First-principles data

At the r2SCAN level, the (10-116) surface of rhombohedral Zn4Se3S (R3m) (outermost layer Zn4Se3S, subsurface Zn4Se3S, from the bulk band edges) shows an electron affinity χ of 4.0 eV.

According to HSE06, the (001) surface of tetragonal Cu2MgGeTe4 (I-42m) (outermost layer half a plane of Cu, subsurface 2 Te, from the bulk band edges) has an electron affinity χ of 4.2 eV.

At the r2SCAN+rVV10 level, the (001) surface of tetragonal BeSiSb2 (I-42d) (outermost layer half a plane of Sb, subsurface BeSi, from the bulk band edges) shows an electron affinity χ of 4.2 eV.

According to r2SCAN, the (001) surface of triclinic Li7Nb8O24 (P1) (outermost layer LiO, subsurface O, from the bulk band edges) has an electron affinity χ of 5.6 eV.

At the r2SCAN level, the (01-12) surface of huntite-type YSc3(BO3)4 (outermost layer half a plane of O, subsurface ScBO (out of YScB2O2), half a plane of O and O, from the bulk band edges) shows an electron affinity χ of 1.8 eV.

According to HSE06, the (10-1) surface of monoclinic CaTa2O6 (C2/m) (outermost layer O, subsurface O and TaO, from the bulk band edges) has an electron affinity χ of 2.4 eV.

At the HSE06 level, the (101) surface of tetragonal NpCl4 (I4_1/amd) (outermost layer Cl, subsurface Cl and 2 Cl, from the bulk band edges) shows an electron affinity χ of 5.9 eV.

According to r2SCAN+rVV10, the (100) surface of ZrSe2S (P21/m) (ending in Se over S, from the bulk band edges) has an electron affinity χ of 4.7 eV.

According to r2SCAN, the (001) surface of tetragonal KReO4 (I4_1/a) (outermost layer 2 O, subsurface KRe, from the bulk band edges) has an electron affinity χ of 3.5 eV.

According to HSE06, the (10-14) surface of rhombohedral HgCdO2 (R-3m) (outermost layer O, subsurface HgCd, from the bulk band edges) has an electron affinity χ of 5.4 eV.

According to HSE06, the (11-20) surface of rhombohedral CdZnSe2 (R3m) (outermost layer CdZnSe2, subsurface CdZnSe2, from the bulk band edges) has an electron affinity χ of 4.4 eV.

At the r2SCAN+rVV10 level, the (100) surface of orthorhombic PbBr2 (outermost layer Br, subsurface Pb and Br, from the bulk band edges) shows an electron affinity χ of 3.7 eV.

According to r2SCAN, the (10-1) surface of monoclinic La2SiO5 (P2_1/c) (outermost layer O, subsurface O and La, from the bulk band edges) has an electron affinity χ of 1.5 eV.

According to r2SCAN+U, the (110) surface of tetragonal GaMoO4 (I4_1md) (outermost layer 2 O, subsurface GaMo, from the bulk band edges) has an electron affinity χ of 4.8 eV.

At the HSE06 level, the (101) surface of chalcopyrite-type AgFeS2 (outermost layer S, subsurface Fe, from the bulk band edges) shows an electron affinity χ of 5.0 eV.

According to HSE06, the (112) surface of tetragonal Cu4TiSe4 (I-42m) (outermost layer Ti, subsurface 4 Se, from the bulk band edges) has an electron affinity χ of 2.5 eV.

At the r2SCAN level, the (103) surface of tetragonal Ba2Mn2OSe2F2 (I4/mmm) (outermost layer Se, subsurface F, from the bulk band edges) shows an electron affinity χ of 2.2 eV.

At the r2SCAN level, the (021) surface of monoclinic InGa7N8 (Cm) (outermost layer InGa3N4, subsurface N, from the bulk band edges) shows an electron affinity χ of 3.6 eV.

At the r2SCAN+rVV10 level, the (10-10) surface of trigonal MgHgSe2 (P3m1) (outermost layer HgSe, subsurface MgSe, from the bulk band edges) shows an electron affinity χ of 5.3 eV.

At the HSE06 level, the (0001) surface of hexagonal Cs3Nb2Br9 (P6_3/mmc) (outermost layer Cs, subsurface 3 Br, from the bulk band edges) shows an electron affinity χ of 3.5 eV.

At the r2SCAN+rVV10 level, the (001) surface of triclinic C12H24MgO2 (P-1) (outermost layer H2C, subsurface 3 H, from the bulk band edges) shows an electron affinity χ of 0.2 eV.

According to r2SCAN, the (100) surface of half-Heusler YNiBi (F-43m) (outermost layer Ni, subsurface YBi, from the bulk band edges) has an electron affinity χ of 3.4 eV.

According to r2SCAN+rVV10, the (11-1) surface of monoclinic Cd2Ge2As3P (C2) (outermost layer As, subsurface Ge, from the bulk band edges) has an electron affinity χ of 4.7 eV.

At the HSE06 level, the (001) surface of tetragonal double perovskite Sr2GaSbO6 (outermost layer GaSbO4, subsurface Sr2O2, from the bulk band edges) shows an electron affinity χ of 3.7 eV.

According to HSE06, the (110) surface of beta-B2O3 (Cmc21) (ending in BO over O, from the bulk band edges) has an electron affinity χ of -1.4 eV.

According to HSE06, the (10-1) surface of monoclinic CsSi(P2O7)F (P2_1) (outermost layer F, subsurface Si, O and CsO2, from the bulk band edges) has an electron affinity χ of 1.1 eV.

At the HSE06 level, the (11-20) surface of hexagonal Pr3WO6(BO3) (P6_3) (outermost layer Pr, subsurface Pr and 2 O, from the bulk band edges) (remark: 4f levels left out) shows an electron affinity χ of 1.1 eV.

According to r2SCAN, the (101) surface of tetragonal VSbO4 (I4_1md) (outermost layer half a plane of O, subsurface Sb, from the bulk band edges) has an electron affinity χ of 3.9 eV.

According to HSE06, the (10-1) surface of monoclinic Pb3SI3Br (P2_1/m) (outermost layer I (out of PbIBr), subsurface PbBr (out of PbIBr) and Pb, from the bulk band edges) has an electron affinity χ of 3.9 eV.

According to HSE06, the (100) surface of monoclinic Y3BiO3 (C2/m) (outermost layer O, subsurface YBi, from the bulk band edges) has an electron affinity χ of 2.0 eV.

According to HSE06, the (110) surface of tetragonal AgCd2GaSe4 (I-42m) (outermost layer AgGaSe2, subsurface Se, from the bulk band edges) has an electron affinity χ of 4.7 eV.

According to HSE06, the (001) surface of monoclinic Tb4N2Se3 (C2/m) (outermost layer half a plane of Se, subsurface Tb, from the bulk band edges) (remark: 4f levels left out) has an electron affinity χ of 3.6 eV.